Computed values

| Crystal | Case | Functional | Remark | Result |
|---|---|---|---|---|
| rearranged form of amorphous InGaZnO4 with OH, after replacing 6.9 OH per nm² by Br | removal of one surface atom as ZnBr2(g), 1.16 nm² cell | r2SCAN+rVV10 | not checked against measurements; a rebuilt layer, which a real surface needn't reach; an upper bound; one patch of a glass that a learned potential made | ΔE_rem (minimum over sites found, any ligands supplied by the surface) 2.74 eV |
| Hf(OMe)4 adsorbed on amorphous SiO2 with 4.1 OH per nm² | non-dissociative adsorption, θ = 0.69 nm⁻² | r2SCAN+rVV10 | one small patch, and a learned potential made the glass; the surface is metastable, as it has a lower form | closest bonding distance of adsorbate Hf to surface O 2.35 Å; closest bonding distance of adsorbate O to surface Si 1.88 Å; closest H···O hydrogen-bonding contact, surface O-H as donor 1.76 Å; largest adsorption-induced change in Hf-O bond length 0.184 Å; largest adsorption-induced change in C-O bond length 0.040 Å |